Calculated properties

amorphous SiO2 with 4.1 OH per nm², tricarbonyl(trimethylenemethane)ruthenium adsorbed on a full inhibitor layer of acetic acid (bound by AcOH + OH* → C2H3O2* + H2O; 3.4 per nm²), less one molecule per cell,, 1.45 nm² cell / transition-state theory on HSE06-D3(BJ)//r2SCAN+rVV10 (remark: not checked against measurements; one patch of a glass that a learned potential made; the slab has a lower form; with estimated vibrations) / Ea(molecular desorption, 250 °C) in the Arrhenius rate law: 0.54 eV / lg(k_des/s⁻¹), molecular desorption, T = 150 °C: 11.1 / lg(k_des/s⁻¹), molecular desorption, T = 250 °C: 12.4